Calculated properties

amorphous In-Ga-Zn oxide (In:Ga:Zn = 3:2:1), O atom (neighbours Ga at 1.83 Å (which has 4 O), Zn at 1.86 Å (4 O), In at 2.17 Å (6 O); 2.95 Å from the defect) at an O vacancy (charge 0; the missing O was bonded to 2 In and 1 Zn; nearest metals In at 1.6 Å, In at 2.3 Å, Ga at 2.8 Å, Zn at 2.9 Å and Ga at 3.4 Å) by HSE06 ΔSCF on r²SCAN geometries (remark: not checked against measurements; a learned potential made the glass) → oxygen 1s core-level binding energy minus its mean value in the film without defects 0.02 eV
the gas-phase dissociation CuCl(NH3) → Cu(NH3) + Cl by B2GP-PLYP-D3(BJ)//ωB97X-D3(BJ) (remark: not checked against measurements) → 0 K bond dissociation energy 4.99 eV
the reaction CH3C(CH)CHC(CH2)CH2* + O* → CH3C(C)CHC(CH2)CH2* + OH* on Ru(10-15) by r²SCAN+rVV10//rev-vdW-DF2 (remark: not checked against measurements) → reaction energy for separately adsorbed reactants and products -0.36 eV
ZrSiO4 (I41/amd), Au on Si's site by r²SCAN with HSE06 band edges (remark: spin-orbit coupling matters here, and is left out; less sure for a partly filled d or f shell; the host's gap may be too narrow) → ε(3-/2-) − E_v 4.05 eV, E_c − ε(3-/2-) 2.40 eV
gas-phase dissociative electron attachment e⁻ + ZnMe(OtBu) → ZnMe⁻ + OtBu by r²SCAN-D4//ωB97X-D3(BJ) (remark: not checked against measurements) → reaction threshold energy from thermochemistry at 0 K 2.95 eV
SiI3OH* dissociation to SiI2OH* and I* on Mo/Si-terminated t-MoSi2(110) by harmonic transition-state theory on RPBE//rev-vdW-DF2 (remark: the barrier may be too low, as DFT didn't follow the whole path) → 200 °C forward rate constant, log10(k/s⁻¹) 11.1, 300 °C forward rate constant, log10(k/s⁻¹) 11.3, 400 °C forward rate constant, log10(k/s⁻¹) 11.4, log10 of the reverse rate constant in s⁻¹ at 300 °C, per site at unit coverages 3.5, log₁₀ of the surface reaction probability per collision from the gas phase at 300 °C 0.0
amorphous Al2O3 with 7.2 OH/nm², reaction C3H9Si* + H2 → C3H10Si + H* at a full inhibitor layer of (diethylamino)trimethylsilane (bound by SiMe3(NEt2) + H* → SiC3H9* + C4H11N; 2.7 per nm²), 1.11 nm² supercell by ωB97M-V//r²SCAN+rVV10 (remark: r2SCAN+rVV10 missed its lab check on layers' densities and losses; one patch of a glass that a learned potential made; the slab has a lower form) → activation energy from the adsorbed state 2.29 eV, apparent barrier (transition state vs. separated reactants) 2.21 eV, ΔE_rxn (separated reactants → adsorbed products) 1.06 eV, reaction energy from the separated reactants to the separated products 1.49 eV, ΔE_des (gaseous product) 0.43 eV
decomposition of adsorbed Al(acac)(CH3)2 to adsorbed Al(CH3)2 and an adsorbed acetylacetonate ligand on the Al/Sc-terminated (111) surface of Al3Sc, acac: acetylacetonate by rev-vdW-DF2 (remark: an earlier saddle may be higher) → transition-state Al–O bond length for the bond being broken 2.56 angstrom, magnitude of the imaginary vibrational wavenumber at the saddle point, slab kept rigid 55 cm⁻¹, Bader charge on the adsorbate in the transition state (net) -2.46 e, zero-point energy correction to the forward activation energy -0.02 eV
isolated Na atom on a suspended pristine 1T-HfSe2 monolayer by HSE06+rVV10 on r²SCAN+rVV10 geometries (remark: the same calculation in r2SCAN+rVV10 missed its lab check; may not be converged) → energy of the transition state for crossing the sheet, with the free atom as zero 2.46 eV
Si (Fd-3m), Bi on Si's site at the 90° Shockley partial, Burgers vector 1/6⟨112⟩, line along ⟨110⟩, glide plane (111), core structure: glide set, with the double-period reconstruction, one defect per 15.4 Å of line by dielectric-dependent r²SCAN hybrid on r²SCAN geometries (remark: the same calculation in r2SCAN missed its lab check) → segregation energy to the dislocation for charge state +1, sign chosen so that positive means attraction 0.48 eV
Si substituting for Co at the asymmetric 61.9° grain boundary (1 -5 5)/(-7 -1 1) (Σ17) in fluorite CoSi2, most stable configuration found, antisite areal density 7.93 nm⁻² by r²SCAN + Landauer transport (remark: this method missed its lab check on pure metals' clean boundaries; a lower structure may exist; may depend on the cell's size; may not be converged) → specific resistance (resistance × area) 2.85 fΩ m², mean probability of electron backscattering into the (1 -5 5) grain for incidence from that grain 69.6 %, mean probability of electron backscattering into the (-7 -1 1) grain for incidence from that grain 69.3 %, Landauer G/A 0.2433 ×10¹⁵ S/m²
amorphous oxide with a metal composition of In:Ga:Zn = 1:1:2, O atom (neighbours Ga at 1.82 Å (which has 4 O), Ga at 1.82 Å (4 O), In at 2.21 Å (6 O); 2.55 Å from the defect) at an O vacancy holding one H (charge +1; as H on metal; the missing O was bonded to 1 Ga and 2 Zn; nearest metals Zn at 1.7 Å, Zn at 1.8 Å, Ga at 2.6 Å, Zn at 3.1 Å and Ga at 3.2 Å) by r2SCAN meta-GGA (remark: not checked against measurements; a learned potential made the glass; without the cell's charged background, about 0.2 eV higher per unit of positive charge; with the core hole its sign may differ) → O 1s binding energy shift in the initial-state approximation, relative to the O mean in the pristine film 0.00 eV, defect-induced initial-state shift in the O 1s binding energy of the same atom 0.25 eV
(210) twin boundary in the C54 phase of TiSi2, a shortest, c longest by r2SCAN meta-GGA (remark: not checked against measurements) → grain-boundary energy γ_GB 1.675 J/m^2, V_exc per unit area 0.33 angstrom
molybdenum substituted for tungsten at the (112)[1-10] symmetrical tilt grain boundary in C11b-structured WSi2, substituted for W where the boundary is most open, one solute atom per 0.82 nm² of grain boundary by r2SCAN meta-GGA (remark: not checked against measurements) → solute binding energy relative to a substitutional site in bulk WSi2, negative if bound 0.03 eV
gaseous GeH3(OtBu)⁻, doublet, anion of: (tert-butoxy)germane by ωB97X-D3(BJ) (remark: the ion is at best metastable) → shortest centre–ligand Ge–H bond distance 1.565 angstrom, longest Ge–H distance from the central atom to a ligand 1.680 angstrom, d(Ge–O) 2.035 angstrom, θ_min(H–Ge–H) 97 degrees, largest angle subtended at Ge by two H atoms 105 degrees, smallest angle between Ge–H and Ge–O bonds at the same Ge atom 89 degrees
F diffusion within the Σ5 symmetric tilt grain boundary with (210) boundary plane and [001] tilt axis in fcc Al by RPBE (remark: the same calculation in r2SCAN missed its lab check) → substitutional F energy relative to the most stable F site there 0.00 eV, relative stability of the F_Al–V_Al pair (energy above the most stable F state there) 0.14 eV, relative energy of interstitial F, referenced to the most stable F state there 0.16 eV